Simulation summary

PBEsol predicts that BaCaOS in P6₃mc has a lowest zone-centre optic mode frequency (negative when imaginary) of 48.56 cm-1, a relative permittivity εr (electronic contribution, averaged over directions) of 4.059, a n∞ (orientational average) of 2.015 and a Δn (ne − no) of -0.012.
HISS gives NbTiZnIn in P4mm (remark: without LO-TO splitting) a highest phonon wavenumber at q = 0 (without LO–TO splitting) of 249 cm-1.
HSE06 predicts that Cs₂MoOBr₅ in I4mm (constrained to the Cs₂MoOCl₅ lattice) (remark: without LO-TO splitting) has a highest phonon wavenumber at q = 0 (without LO–TO splitting) of 1014 cm-1.
r²SCAN predicts that LiH in R3m has a density ρ of 0.805 g/cc, a ⟨dNN⟩ of 1.997 Å, an a of 2.787 Å, a length of lattice vector c of 14.62 Å and an average distance from the Li site to its 6 nearest neighbors of 2.019 Å. In the lab, LiH (rock salt, Fm-3m) shows a density of 0.77 g/cm³ (X-ray density).
LDA gives CdZn3Se3Te in Cm (-3% uniaxial strain along [001]) an E_strain of 4.367 meV atom⁻¹ and a tension-positive uniaxial stress of -1.866 GPa.
rVV10 gives Cu3AgBr4Cl4 in C2/m a net magnetization of 0.15 μ_B/atom.
HSE06 predicts that HfZrCO in P4/mmm has a computed Eg of 0.00 eV.
MACE-MPA-0 (machine-learned potential) gives CaGaTaO5 in C2/c (remark: doubtful: the cell is unstable against strain in DFT) a bulk elastic modulus of 90 GPa.